Calculated properties

rhombohedral LaNa2RbCl6 (space group R3) | r2SCAN+rVV10 | electron density of states mass: 46 m_e | effective density of conduction states at 300 K: 7.8e+21 per cm³ | distance to the next conduction band: 0.05 eV | hole mass: 9.7 m_e | hole density of states mass: 17 m_e | effective density of valence states at 300 K: 1.8e+21 per cm³
LiBaAlAs2 (space group C2/m) | r²SCAN | electron density of states mass: 0.83 m_e | effective density of conduction states at 300 K: 1.9e+19 per cm³ | distance to the next conduction band: 0.76 eV | hole mass: 0.53 m_e | hole density of states mass: 1.4 m_e | effective density of valence states at 300 K: 4.2e+19 per cm³
triclinic C15H18N2O4S (space group P-1) | r2SCAN+rVV10 | electron density of states mass: 8.0 m_e | effective density of conduction states at 300 K: 5.6e+20 per cm³ | distance to the next conduction band: 0.08 eV | hole mass: 22 m_e | hole density of states mass: 13 m_e | effective density of valence states at 300 K: 1.1e+21 per cm³
orthorhombic TbB3O6 (space group Pbcn) | r²SCAN | electron density of states mass: 1.1 m_e | effective density of conduction states at 300 K: 2.7e+19 per cm³ | distance to the next conduction band: 0.14 eV | hole mass: 2.5 m_e | hole density of states mass: 4.2 m_e | effective density of valence states at 300 K: 2.2e+20 per cm³
monoclinic Sr2SiF8 (space group C2/m) | r²SCAN | electron density of states mass: 0.58 m_e | effective density of conduction states at 300 K: 1.1e+19 per cm³ | distance to the next conduction band: 1.86 eV | hole mass: 3.8 m_e | hole density of states mass: 12 m_e | effective density of valence states at 300 K: 9.8e+20 per cm³
monoclinic Fe2MnBr8 (space group C2/m) | r2SCAN+U+rVV10 | electron density of states mass: 9.3 m_e | effective density of conduction states at 300 K: 7.1e+20 per cm³ | distance to the next conduction band of its spin: 0.00 eV | hole mass: 46 m_e | hole density of states mass: 12 m_e | effective density of valence states at 300 K: 1.1e+21 per cm³
triclinic C15H15NO4 (space group P-1) | r2SCAN+rVV10 | electron density of states mass: 4.5 m_e | effective density of conduction states at 300 K: 2.4e+20 per cm³ | distance to the next conduction band: 0.31 eV | hole mass: 3.0 m_e | hole density of states mass: 4.9 m_e | effective density of valence states at 300 K: 2.7e+20 per cm³
orthorhombic CoY2BaO5 (space group Pnma) | r2SCAN+U | electron density of states mass: 2.7 m_e | effective density of conduction states at 300 K: 1.1e+20 per cm³ | distance to the next conduction band of its spin: 0.23 eV | hole mass: 6.8 m_e | hole density of states mass: 8.3 m_e | effective density of valence states at 300 K: 6e+20 per cm³
orthorhombic AuHgCsSe2 (space group Cmme) | r2SCAN+rVV10 | electron density of states mass: 0.36 m_e | effective density of conduction states at 300 K: 5.4e+18 per cm³ | distance to the next conduction band: 0.14 eV | hole mass: 0.66 m_e | hole density of states mass: 0.76 m_e | effective density of valence states at 300 K: 1.7e+19 per cm³
orthorhombic Tl4RbCl5 (space group Immm) | r2SCAN+rVV10 | electron density of states mass: 1.1 m_e | effective density of conduction states at 300 K: 2.9e+19 per cm³ | distance to the next conduction band: 0.19 eV | hole mass: 0.82 m_e | hole density of states mass: 1.8 m_e | effective density of valence states at 300 K: 5.9e+19 per cm³
cubic ScAgFr2Br6 (space group Fm-3m) | r2SCAN+rVV10 | electron density of states mass: 15 m_e | effective density of conduction states at 300 K: 1.4e+21 per cm³ | distance to the next conduction band: 0.00 eV | hole mass: 0.89 m_e | hole density of states mass: 7.0 m_e | effective density of valence states at 300 K: 4.7e+20 per cm³
triclinic C30H22Cl2N2O4Pt (space group P-1) | r2SCAN+rVV10 | electron density of states mass: 4.9 m_e | effective density of conduction states at 300 K: 2.7e+20 per cm³ | distance to the next conduction band: 0.01 eV | hole density of states mass: 23 m_e | effective density of valence states at 300 K: 2.7e+21 per cm³ | distance to the next valence band: 0.40 eV
rhombohedral Zr3Ag2OF12 (space group R-3m) | r²SCAN | electron density of states mass: 0.90 m_e | effective density of conduction states at 300 K: 2.1e+19 per cm³ | distance to the next conduction band: 0.65 eV | hole mass: 31 m_e | hole density of states mass: 24 m_e | effective density of valence states at 300 K: 2.9e+21 per cm³
triclinic C8H16Cl2CuHg2N8 (space group P-1) | r2SCAN+rVV10 | electron density of states mass: 11 m_e | effective density of conduction states at 300 K: 9.3e+20 per cm³ | distance to the next conduction band of its spin: 1.06 eV | distance to the conduction bottom of the other spin: 1.11 eV | hole mass: 15 m_e | hole density of states mass: 8.8 m_e
monoclinic AlGa2LaS6 (space group C2/c) | r²SCAN | electron density of states mass: 1.6 m_e | effective density of conduction states at 300 K: 5.2e+19 per cm³ | distance to the next conduction band: 0.05 eV | hole mass: 1.2 m_e | hole density of states mass: 1.9 m_e | effective density of valence states at 300 K: 6.4e+19 per cm³
rhombohedral Pb2TlLiBr6 (space group R3) | r2SCAN+rVV10 | electron density of states mass: 2.4 m_e | effective density of conduction states at 300 K: 9.4e+19 per cm³ | distance to the next conduction band: 0.04 eV | hole mass: 1.0 m_e | hole density of states mass: 0.93 m_e | effective density of valence states at 300 K: 2.3e+19 per cm³